MgCd5Te6 (P-4m2), antimony dopant on a tellurium site (SbTe) (site 1 of 3), on 1 of 12 sublattice sites
functional: r2SCAN+D4
remark: doubtful
cell spin magnetic moment: 0.333 μ_B
maximum site-projected spin moment: 0.111 μ_B

(10-10)-oriented CdZn2S3 surface (P31m), d_slab = 5.8 Å
functional: r2SCAN meta-GGA
surface energy: 0.49 J/m²

(110)-oriented PdNi2Sn4 surface (C2/m), d_slab = 7.8 Å
functional: r2SCAN meta-GGA
density of states within about 0.2 eV of the Fermi energy: 0.587 states/eV per atom

Hf3TaO (R-3m)
functional: AM05
density of states within about 0.4 eV of the Fermi energy: 0.644 states/eV per atom

Ca2Pd2In3, (110) film, about 8 Å thick (on the ordered crystal's own axes)
functional: HSE06 hybrid DFT
density of states within about 0.2 eV of the Fermi energy: 0.423 states/eV per atom

(100)-oriented SrAu2Sn2 surface (P2_1/m), d_slab = 9.5 Å
functional: r2SCAN+SOC
vacuum work function: 3.95 eV

(11-20)-oriented FePt2Ni2 surface (R3m), d_slab = 9.3 Å
functional: optB88-vdW
calculated E_g: 0.00 eV

W3Mo3Cr2N8 (P3m1)
functional: OFR2
density of states within about 0.4 eV of the Fermi energy: 0.510 states/eV per atom

MnRhCoSi (F-43m)
functional: HSE06 hybrid DFT
net magnetic moment μ: 1.26 μ_B/atom

Y4Pd2Ag (R-3m)
functional: r2SCAN meta-GGA
length of lattice vector a: 4.973 Å
unit-cell parameter c: 24.14 Å
crystal density: 6.518 g cm⁻³
average nearest-neighbor distance: 2.988 Å
minimum nearest-neighbour distance: 2.955 Å

Au7Cu2 (P-62m)
functional: DFT (PBEsol)
remark: without LO-TO splitting
ω_max(Γ): 176 cm⁻¹

(11-20)-oriented Ba2Zn2O2SeTe surface (P3m1), d_slab = 4.2 Å
functional: HSE06 hybrid DFT
calculated E_g: 3.44 eV